DFT results

Within DFT-HSE06, Ag2Ga2S3Te (space group C2) is found to have a frequency of the lowest Γ-point optical mode (negative values denote imaginary frequencies) of 33.87 cm⁻¹.